Calculations on rhombohedral MgTe4Y2 (R-3m) with rVV10 yield an average electron effective mass of 0.39 m0.
With PET-OMat-S (machine-learned potential), we obtain for tetragonal CuLuNO (P4/mmm) (remark: without LO-TO splitting) a highest-frequency Γ mode without LO–TO splitting of 570 cm^-1.
With SG4, we obtain for orthorhombic B4Ti3 (Immm) an E_form of -1.02 eV per atom.
Calculations on hexagonal AsFeNi (P-62m) with r²SCAN (remark: not the ground state) yield an a of 5.975 angstrom, a unit cell dimension c of 3.748 angstrom, a crystal density of 8.146 g/cm^3, an average nearest-neighbour interatomic distance of 2.361 angstrom and a mean bond length at the As site for 9-fold coordination of 2.469 angstrom.
With MACE-MPA-0+D3(BJ) (machine-learned potential), we obtain for Sr2TeBr2 (R-3m) (+2.25% uniaxial strain along [0001]) a min. optical phonon freq. at Γ (imag. as negative) of 51.96 cm^-1.
Calculations on orthorhombic BiCdP (I2_12_12_1) with r²SCAN yield an E_form of 0.01 eV per atom.
Calculations on orthorhombic C3Ge2Zr (Imm2) with GGA-PBEsol (remark: doubtful) yield a static dielectric constant κ of 17.4.
Calculations on Mg4TaNbN6 (C2) with GGA-PBEsol yield a static dielectric constant κ of 74.8.
With r²SCAN, we obtain for monoclinic LuO3Sc (P2_1/m) a Lu-site bond length averaged over the 7 nearest neighbours of 2.294 angstrom.
With GGA-PBEsol, we obtain for BaInSiH (P3m1) an average electron effective mass of 0.34 m0.
Calculations on YAlB (Cmcm) with PET-OMat-S (machine-learned potential) yield a shear modulus (VRH average) of 51.67 GPa, a polycrystalline Young's modulus (Hill) of 127.7 GPa, a Poisson's ratio (Voigt–Reuss–Hill average) of 0.236, an aggregate compressional wave velocity VP of 6.126 km/s, a polycrystalline transverse sound velocity of 3.602 km/s and a Debye temperature from elastic constants of 456.9 K.
Calculations on trigonal La3P2S (P-3m1) with r²SCAN yield a mean atomic volume of 27.2 A^3/atom.